Computed values

Crystal; Symmetry; Functional; Computed smallest valence-to-conduction band gap at the same k-point [eV]
SnHfO4; Cmmm; GW (G₀W₀@PBEsol); 3.727